First-principles data

Task: estimate the r2SCAN+SOC result for monoclinic CuRhTi (C2/c, #15).
Answer: electronic density of states near the Fermi level (within about 0.2 eV) 0.447 states/eV per atom